{"formula": "amorphous InGaZnO4", "case": "Ga atom (with a share of the trapped electrons; neighbours O at 1.85, 1.90 and 1.95 Å; nearest metal In at 2.68 Å; 1.79 Å from the defect) at an O vacancy (charge 0; the missing O was bonded to 1 In, 1 Ga and 2 Zn; nearest metals Ga at 1.8 Å, In at 2.3 Å, Zn at 2.5 Å, Zn at 2.5 Å and Zn at 3.2 Å)", "xc": "LAK ΔSCF on r2SCAN geometries", "remark": "not checked against measurements; a learned potential made the glass", "Ga 2p chemical shift in binding energy, referenced to the average of all Ga sites in the defect-free film [eV]": 0.04}
{"formula": "beta-Ga2O3", "sg": "C2/m", "case": "In on Ga's site next to interstitial Ga, charge +1, on the Ga site with 6 O at 1.94 to 2.07 Å, atom: Ga with 4 O at 1.86 to 2.13 Å and 1 Ga at 2.26 Å, part of the defect", "xc": "HSE06 ΔSCF on r2SCAN geometries", "remark": "such values missed their lab check, which had only other elements", "Ga 2p BE shift referenced to the mean over Ga sites in the pristine host [eV]": -0.37}